DFT results

Within RPBE at r2SCAN's lattice, Li at an interstitial site (Li<sub>i</sub>) in quartz (O<sub>2</sub>Si) (P3<sub>2</sub>21) (charge +1, C2 symmetry, local vibrational mode: the only one, mostly of atoms other than the defect's Li, in a phonon gap) (remark: its lab check passed, but had no case like this) is found to have a harmonic vibrational frequency of 944 1/cm. The band of the Ga-O stretch of OH bonded to Ga (one mode per cell) at the reacting site after the step O-H* + O-ZnEt* → (O)2Zn* + C2H6 (earlier: ZnEt2 binds at O-H and loses Et as C2H6) on a-InGaZnO<sub>4</sub> with 6.9 surface OH sites per nm² (cell area 1.2 nm²) was studied in r2SCAN+rVV10 (remark: such values missed their lab check in r2SCAN+rVV10; one small patch, and a learned potential made the glass; the product may have lower forms), where its harmonic frequency equals 613 1/cm. C on O's site next to La on Hf's site in monoclinic HfO2 (P21/c) (charge +3, at a 3-fold site of O, C1 symmetry, local vibrational mode: the 2nd highest of 3, mainly a stretch of O-C) was studied in RPBE at r2SCAN's lattice (remark: its lab check passed, but had no case like this), where its harmonic vibrational frequency equals 1161 1/cm. A complex of B at a substitutional site and Sb at a substitutional site (BGe–SbGe) in Ge (at the measured lattice, charge 0, C3v symmetry, local vibrational mode: the 2nd highest of 2, mainly a stretch of Sb-B) was studied in DFT (PBEsol), where its vibrational wavenumber in the harmonic approximation using a cell with 64 sites and a single k point equals 475 1/cm. Within r2SCAN+rVV10, the band of the Si-Si stretch of SiH3 bonded to Si (mixed with the motion of the slab's own bonds; one mode per cell) at the reacting site after the step Si2H6(g) → Si2H5* + H* (at the two atoms of one dimer (bare Si and bare Si)) on clean Si<sub>0.25</sub>Ge<sub>0.75</sub>(001) (2 × 1) (cell area 2.5 nm²) (remark: the product may have lower forms) is found to have a harmonic frequency of 406 1/cm and an ω<sub>harm</sub> (D in place of H) of 383 1/cm. The band of the antisymmetric deformation of CH3 bonded to two Mo and Pt (mixed with the antisymmetric deformation of CH3 bonded to Pt; the higher in wavenumber of 2 such; one mode per cell) at the reacting site after the step Pt(MeCp)Me3 → Pt(MeCp)Me2* + Me* on bare (110)-oriented Mo (cell area 1.1 nm²) was studied in rev-vdW-DF2 (remark: such values missed their lab check in r2SCAN+rVV10; other bonds also changed, which the equation doesn't show; the product may have lower forms), where its harmonic frequency equals 1405 1/cm. O on P's site next to P on In's site in zinc-blende InP (F-43m) (charge +1, C3v symmetry, local vibrational mode: the 3rd highest of 7 found about its light atoms) was studied in DFT (r2SCAN) (remark: further local modes may be missing), where its harmonic vibrational frequency equals 370 1/cm and its vibrational wavenumber in the harmonic approximation using a cell with 64 sites and a single k point equals 373 1/cm. The band of the antisymmetric C-H stretch of CH3 bonded to N (the higher in wavenumber of 2 such; one mode per cell) at the reacting site before the step N-Hf(NH2)(NEtMe)2* + NH3 → N-Hf(NH2)2(NEtMe)* + HNEtMe (earlier: Hf(NEtMe)4 binds at N-H and loses NEtMe as HNEtMe, then NH3 replaces the grafted group's NEtMe with NH2, releasing HNEtMe) on NH<sub>2</sub>/NH-terminated β-Si<sub>3</sub>N<sub>4</sub>(0001) (6.0 NH<sub>2</sub> nm⁻², 6.0 NH nm⁻²) (cell area 1.5 nm²) was studied in rev-vdW-DF2 (remark: such values missed their lab check in r2SCAN+rVV10), where its harmonic frequency equals 2988 1/cm. The band of the antisymmetric Si-Cl stretch of Cl bonded to Si (2 modes per cell) at the reacting site after the step SiCl4(g) → SiCl3* + Cl* (at two bonded surface atoms (bare Si and bare Si)) on otherwise H-saturated Si(110) surface (cell area 1.3 nm²) was studied in rev-vdW-DF2 (remark: the product may have lower forms), where its intensity-weighted mean harmonic frequency equals 540 1/cm. The band of the Ga-Cl stretch of Cl bonded to Ga (one mode per cell) at the reacting site after the step MoO2Cl2 → MoO2Cl* + Cl* on uncovered GaN(10-10) (cell area 1.0 nm²) was studied in r2SCAN+rVV10 (remark: the product may have lower forms), where its harmonic frequency equals 401 1/cm. A complex of a B vacancy and H at an interstitial site (V<sub>B</sub>–H<sub>i</sub>) in c-BN (charge -2, C3v symmetry, local vibrational mode: the only one, mainly a stretch of N-H) was studied in HSE06 at r2SCAN's lattice, where its harmonic vibrational frequency equals 2902 1/cm. A complex of an In-on-Zn substitution and a N-on-O substitution (InZn–NO) in OZn (charge 0, C3v symmetry, local vibrational mode: the highest of 2, mainly a stretch of In-N) was studied in HSE06 at r2SCAN's lattice (remark: its lab check passed, but had no case like this), where its harmonic vibrational frequency equals 666 1/cm.